DFT results

Task: estimate the r2SCAN result for NaLiBe2P2 in P-3m1.
Answer: length of lattice vector a 3.650 Å and c-axis length 8.066 Å

Task: estimate the HSE06 result for the (10-10) surface plane of CuGe2Mg3Y3 in P-62m, No. 189 (6.2 Å film) (remark: doubtful).
Answer: mean density of states in a window of roughly ±0.2 eV centred on EF 0.475 states/eV per atom

Task: estimate the B1WC result for BrCl3Cs4I4Sn2 in C2/m, No. 12.
Answer: theoretical bandgap energy 2.17 eV

Task: estimate the rVV10 result for a neutral Br-on-Sn antisite in Na2MnSnBr6 in R3 (40-atom cell, from the pure elements) (remark: doubtful: it includes the strain energy of another functional's geometry).
Answer: energy of formation 2.41 eV

Q: What does HISS give for the (010) surface plane of HfIn2O7Si in Cm, No. 8 (13.2 Å film)?
A: The IP is 8.47 eV.

Q: What does MS1 give for a bromine dopant on a selenium site in a sheet of NiSe2 (nickel diselenide) (5.56% Br)?
A: The IP is 5.24 eV.

Q: What does HSE06 give for BrI2KSr in Cmcm, No. 63?
A: The enthalpy of formation is -1.99 eV/atom.

Q: What does r2SCAN+rVV10 give for a neutral aluminum monovacancy (site 1 of 3) in Al3GaIn2P6 in Pm, No. 6 (24-atom cell, from the pure elements)?
A: The energy of formation is 5.16 eV.